Calculated properties

Within r2SCAN, C migration by the interstitial mechanism in RhSi (Pnma) (at the highest saddle for diffusion in three dimensions, C next to 2 Si and 2 Rh) is found to have a vibrational energy ħω of C in the fixed host (lower of two modes across the path) of 58 meV and a vibrational energy ħω of C in the fixed host (higher of two modes across the path) of 114 meV.
Within r2SCAN, the V_Nb–C complex in NbN (P-6m2, no. 187) (C adjacent to 1 N, with N of the host shifted off the regular lattice sites) is found to have a vibrational energy ħω of C in the fixed host (lowest of three modes) of 67 meV, a vibrational energy ħω of C in the fixed host (middle of three modes) of 75 meV and a vibrational energy ħω of C in the fixed host (highest of three modes) of 127 meV.